DFT results

a-InGaZnO₄ at a low density of 4.75 g/cm³, O atom (bonded to 2 Ga and 1 Zn; 3.76 Å from the defect) at interstitial H (charge -1; as a hydroxyl; nearest metals Zn at 2.5 Å, In at 2.7 Å, In at 2.7 Å, Ga at 2.9 Å and Ga at 3.6 Å) | HSE06 on r2SCAN geometries (remark: such values missed their lab check; a learned potential made the glass; it may ionize in a larger cell; metals trap two of the electrons, and in HSE06 such forms are almost never as stable as charge +1) | ¹⁷O QCC (C_Q) -4.66 MHz